Computed values

the gas-phase reaction Se(NMe2) → Se + NMe2
functional: ωB97M-V//PBE0-D3(BJ)
remark: not checked against measurements
bond dissociation enthalpy at 298 K: 238.3 kJ/mol
reaction free energy at 298 K and 1 bar: 200 kJ/mol
reaction free energy at 500 K and 1 bar: 173 kJ/mol
reaction free energy at 700 K and 1 bar: 147 kJ/mol

amorphous In-Ga-Zn oxide (In:Ga:Zn = 1:4:1), O atom (neighbours Ga at 1.85 Å (which has 4 O), Zn at 1.93 Å (3 O), Ga at 2.01 Å (4 O); 2.54 Å from the defect) at an O vacancy holding one H (charge 0; as H on metal; the missing O was bonded to 2 Ga and 1 Zn; nearest metals Ga at 1.8 Å, Ga at 2.0 Å, Zn at 2.1 Å, Ga at 2.9 Å and Ga at 3.6 Å)
functional: LAK on r2SCAN geometries
remark: a learned potential made the glass; it may ionize in a larger cell; this form is never the stable one in HSE06
atomic s spin population ρs in the PAW sphere: 0.012 electrons
np↑ − np↓ within the atomic PAW sphere: 0.033 electrons

melt-quenched amorphous InGaZnO4 (quench rate 3 K/ps), Zn atom (bonded to 4 O; 3.32 Å from the defect) at interstitial H (charge -1; as H on metal; nearest metals Zn at 1.6 Å, Zn at 1.7 Å, Ga at 2.7 Å, In at 2.9 Å and In at 3.3 Å)
functional: HSE06 on r2SCAN geometries
remark: such values missed their lab check; a learned potential made the glass; usually not the lowest form at this charge
⁶⁷Zn quadrupole coupling constant (C_Q): -32.4 MHz

Si3H8 on Si-terminated NiSi2(111)
functional: rev-vdW-DF2
internal Si-H bond length of the adsorbate: 1.50 Å
Si–Si bond length in the adsorbate: 2.35 Å

amorphous Si3N4 with 4.3 NH2 and 4.3 NH per nm², reaction [C2H3O2]* + MoF6 → F* + [C2H3O2]MoF5 at a full inhibitor layer of acetic acid (bound by AcOH + NH2* → C2H3O2* + NH3; 4.3 per nm²), less one molecule per cell,, 1.16 nm² cell
functional: r2SCAN+rVV10
remark: not checked against measurements; its edge-sharing tetrahedra may be unusually reactive; one patch of a glass that a learned potential made; the by-product is still bonded; the slab has a lower form
energy of reaction for forming the intermediate from isolated reactants (by-product not yet released): 0.18 eV

wurtzite GaN (P63mc, no. 186), H_i–Al_Ga center, in its lowest form at each charge
functional: HSE06
remark: not checked against measurements
formation energy relative to the unstrained crystal at -1.5% hydrostatic volume strain, charge +1, Fermi energy at the valence band edge: 92 meV
formation energy relative to the unstrained crystal at +1.5% hydrostatic volume strain, charge +1, Fermi energy at the valence band edge: -90 meV
change in defect formation energy at -2% biaxial strain in the (001) plane for charge state +1, with the Fermi level at the VBM: 174 meV
change in defect formation energy at +2% biaxial strain in the (001) plane for charge state +1, with the Fermi level at the VBM: -27 meV
E_form(ε = -1%) − E_form(ε = 0), uniaxial σ ∥ [100], q = +1, EF = EV, lowest-energy orientation: 64 meV
E_form(ε = +1%) − E_form(ε = 0), uniaxial σ ∥ [100], q = +1, EF = EV, lowest-energy orientation: 7 meV

an isolated pair of neutral Ge and Au atoms, lowest electronic state found, head-on collision, by centre-of-mass energy
functional: scalar-relativistic ωB97M-V
remark: not checked against measurements
distance of closest approach r0 at E = 1000 eV: 0.678 Å
distance of closest approach r0 at E = 3000 eV: 0.501 Å

SiHCH2CHCH2 adsorbed on Si-terminated MnP-type RhSi(011) (axes b < a < c)
functional: optB88-vdW//rev-vdW-DF2
remark: the same calculation in rev-vdW-DF2 missed its lab check
formation energy relative to CH4(g), SiH4(g) and H2(g): 1.29 eV

gaseous AlMe(hfac)⁻, singlet, anion of: (hexafluoroacetylacetonato)(methyl)aluminium
functional: ωB97X-D3(BJ)
remark: a ground state's spin is unsure
Hirshfeld charge on Al: 0.71 e
methyl ligand charge (Hirshfeld): -0.20 e
Hirshfeld charge on the hexafluoroacetylacetonato ligand: -1.5 e

NiAl (Pm-3m, no. 221), under a constant hydrostatic pressure of 4 GPa, in tension along [111], other stresses relaxed, stress and strain counted from the hydrostatic state
functional: r2SCAN
minimum acoustic wave modulus ρv_min² (12.5% strain in tension): 19.2 GPa

initial adduct of MoCl5 with Si(NH2)(OSiH3)3 in their gas-phase reaction to form Mo(NHSi(OSiH3)3)Cl4 and HCl, doublet; second reactant: a molecular model of an amino group on oxide; surface modeled: silicon oxynitride
functional: r2SCAN-D4//ωB97X-D3(BJ)
remark: not checked against measurements
enthalpy change from the free reactants at 298 K: -95.4 kJ/mol

amorphous Al2O3 film surface with an areal OH density of 7.2/nm², pinacolborane adsorbed, 1.11 nm² cell, gas at 10 Pa
functional: transition-state theory on HSE06-D3(BJ)//r2SCAN+rVV10
remark: not checked against measurements; includes a surface proton's move; one patch of a glass that a learned potential made; the slab has a lower form
common logarithm of the fraction of sites occupied by the intact molecule at equilibrium at 250 °C, disregarding reactions: -1.5

surface reaction Mo(CH2CHCH2)(CH2CHCH)_ads → Mo(CH2CHCH2)_ads + CH2CHCH_ads over Mo(110)
functional: RPBE//rev-vdW-DF2
remark: the barrier may be too low, as DFT didn't follow the whole path
activation energy (Ea) relative to the adsorbed reactant state: 1.02 eV

the gas-phase reaction Ni(iPr-dad)2 → Ni(iPr-dad) + iPr-dad, iPr-dad: 1,4-diisopropyl-1,4-diazabutadiene
functional: ωB97M(2)//PBE0-D3(BJ)
remark: not checked against measurements; a ground state's spin is unsure
298 K enthalpy of reaction: 223.3 kJ/mol

an isolated pair of neutral C and Cd atoms, lowest electronic state found, head-on collision, by centre-of-mass energy
functional: scalar-relativistic Hartree-Fock
remark: not checked against measurements
distance of closest approach r0 at E = 1000 eV: 0.4178 Å
distance of closest approach r0 at E = 3000 eV: 0.2678 Å

the reaction CHNH* → CNH* + H* on Al-terminated Al3Ta(110)
functional: rev-vdW-DF2
remark: not checked against measurements
energy change of the surface reaction, each species adsorbed on its own: 0.92 eV